Calculated properties

compound, space group, case, method, result
AsK2Te3Tl, "P2_13, No. 198", temperature: 300, r²SCAN+rVV10, "maximum directional lattice thermal conductivity at 300 K from the Boltzmann transport equation with r2SCAN 0.31 W/mK; κ_L (avg., isotopically pure, 300 K, r2SCAN-BTE) 0.31 W/mK; four-phonon contribution to the total scattering rate of heat-carrying phonons at 300 K (BTE, r2SCAN) 10.3 %; phonon MFP at 50% of cumulative κ_L at 300 K from the Boltzmann transport equation with r2SCAN 9.8 nm; r2SCAN-BTE κ_l ∥ a at 300 K 0.31 W/mK; b-axis κ_l at T = 300 K obtained by solving the BTE with the r²SCAN functional 0.31 W/mK"
cristobalite-type phosphoryl nitride, "I2_12_12_1, No. 24", -, r2SCAN, ρ 2.71 g/cc; energy relative to the most stable decomposition products -56 meV per atom; cohesive energy 4.96 eV/atom
CaV2O4, Fddd, -, r²SCAN+U, magnetization M 0.00 μ_B/atom
F5InOZn2, "Pmn2_1, No. 31", -, r²SCAN+rVV10, splitting between the lowest and next conduction bands at the conduction band minimum 2.15 eV; minimum splitting between the top two valence bands near the VBM 0.00 eV; effective hole mass m_h* along the direction of smallest mass 9.58 m₀; maximum eigenvalue of the hole effective-mass tensor 11.82 m₀; energy separation between the VBM and the opposite-spin valence band edge 0.00 eV; energy separation to the next band at the valence band maximum 0.11 eV
Br3CdITeZn2, "Imm2, No. 44", -, r2SCAN, magnetization M 0.00 μ_B/atom
B2BeMg6, "P31m, No. 157", -, PBEsol, calculated band gap 0.00 eV
BiCuOSe (bismuth copper selenium oxide), "P4/nmm, No. 129", (102) face, r2SCAN, surface energy γ 0.46 J/m^2
GaReSi, "P4/nmm, No. 129", -, "Meep, on r²SCAN with the gap of HSE06", wire-grid polarisation extinction ratio for 365 nm light 42.6 dB; WGP transmittance at 365 nm 48 %
O6SnTi2, "C2/c, No. 15", -, r2SCAN, ρ 5.15 g/cc; energy relative to the most stable decomposition products 20 meV per atom; cohesive energy 6.12 eV/atom
C3TiV2, "C2/m, No. 12", -, r²SCAN with the coupling to phonons, electronic specific heat coefficient γ calculated with r2SCAN 10.96 mJ/(mol K²)
MgP2, "Pna2_1, No. 33", -, r2SCAN, "r2SCAN-BTE κ_l ∥ a at 300 K 10.81 W/mK; b-axis κ_l at T = 300 K obtained by solving the BTE with the r²SCAN functional 11.89 W/mK; lattice thermal conductivity κ_L in the c direction at 300 K from the phonon BTE with the r2SCAN functional 14.98 W/mK; phonon MFP at 50% of cumulative κ_L at 300 K from the Boltzmann transport equation with r2SCAN 128.4 nm; κ_L (avg., isotopically pure, 300 K, r2SCAN-BTE) 12.68 W/mK; four-phonon contribution to the total scattering rate of heat-carrying phonons at 300 K (BTE, r2SCAN) 7.5 %"
B4LaW(010) surface, "Pbam, No. 55", -, PBEsol, surface energy γ 2.26 J/m^2